First-principles data

We ran DFT-r2SCAN on cleavage through a sheet of Ag on Cu sites in the (111) plane of Cu [#225] (4.52 Ag per nm² or 1 per 4 primitive cells of the plane, neutral cell, cut between atomic planes 2.06 Å apart, with Ag on the relaxed surface after cleaving) and found that its work function Φ (of the face with Ag) is 4.78 eV.